Simulation summary

When Ca4O(PO4)2 (space group P21) is calculated with r²SCAN, the Pugh's ratio B/G is 1.89, the longitudinal sound velocity is 6.85 km s⁻¹, the sound velocity v_T (shear mode) is 3.82 km s⁻¹, the average sound velocity is 4.25 km s⁻¹, the Debye temp. is 536 K and the minimum phonon thermal conductivity is 1.4 W/m·K.